the gas-phase protolysis SiH3CH3 + H2 → SiH4 + CH4 by PBE0-D3(BJ)//ωB97X-D3(BJ) (remark: the same calculation in ωB97M-V missed its lab check on activation energies) → 298 K activation enthalpy for the singlet channel measured from the separated-reactant asymptote 285.1 kJ mol⁻¹
Si diffusion along the coincidence interface of Ru(0001) with N-terminated TiN(111), matched at 16:13 surface cells, rotated by 13.9°, TiN strained by 0.3% and 0.3% by RPBE (remark: the same calculation in r2SCAN missed its lab check; an idealized interface) → energy of substitutional Si above the most favourable Si configuration there 0.00 eV, energy of the Si_Ru–V_Ru pair relative to the most stable Si state there 0.65 eV
monoanion [Cr(C₆H₅O₇)(OH)(H₂O)₂]⁻ in water solution, octahedral, quartet, ligand bound by 1 alcohol O and 2 carboxyl O, protonated at carboxyl O; ligand, in any protonation state: citrate by B3LYP-D4/C-PCM with no outer waters → maximum harmonic vibrational wavenumber 3817 cm-1
amorphous SiO₂ with 4.1 OH/nm², band of the Si-O stretch of OH bonded to Si (mixed with the motion of the slab's own bonds; the lower in wavenumber of 2 such; 4 modes per cell) at the reacting site before the step O-H* + O-Ru(C5H5)* → (O)2Ru* + CpH (earlier: RuCp2 binds at O-H and loses Cp as CpH), 1.5 nm² cell by r2SCAN+rVV10 (remark: not checked against measurements; one small patch, and a learned potential made the glass) → IR band intensity per simulation cell (electric field along the surface normal) 90 km/mol
cation-deficient rocksalt ZnO with 4.17% Hf and 4.17% compensating vacancies on the cation sublattice, stress-free, one quasi-random Zn44Hf2O48 cell by DFT (LDA) (remark: not checked against measurements) → lattice parameter a 4.221 Å
α-Al₂O₃, nearest-neighbor Ca_Al–Si_Al pair, charge +1, spin 1/2, about C1 symmetry, nucleus: Al with 6 O at 1.80 to 2.01 Å, 2.0 Å from the atom with the most spin by hybrid DFT (HSE06) (remark: the isotropic part lacks core polarization) → a_iso(²⁷Al) -14.8 MHz, ²⁷Al anisotropic hyperfine constant b (A∥ = a + 2b) 0.57 MHz
sphalerite-type ZnS(110) with a 2:1 mix of molecular and dissociated (SH + H) H₂S, totaling one molecule per surface Zn, band of the torsion of SH bonded to Zn (mixed with the torsion of SH2 bonded to Zn; one mode per cell) at the reacting site before the step S-H* + MoO2Cl2 → S-MoO2Cl* + HCl, 1.2 nm² cell by rev-vdW-DF2 (remark: less sure, as it couples to atoms that were held) → harmonic frequency ω 426 cm-1
clean GaN(11-20), reaction PH3(g) → PH2* + H* (dissociative adsorption; PH2 goes to the Ga atom and H to the N atom) at two bonded surface atoms (bare Ga and bare N), 1.14 nm² cell by RPBE//r2SCAN+rVV10 (remark: r2SCAN+rVV10 missed its lab check on barriers) → energy barrier relative to the adsorbed reactants 1.07 eV, energy of the transition state with respect to the infinitely separated reactants 0.72 eV, reverse barrier 1.70 eV